| compound | case | theory | remark | formation energy with respect to 1/2 F2 in the gas phase [eV] |
|---|---|---|---|---|
| fluorite-type BaF2 | neutral V_F, q=0, unpaired electrons: 1 | RPA+ on r2SCAN's orbitals | not checked against measurements | 6.73 |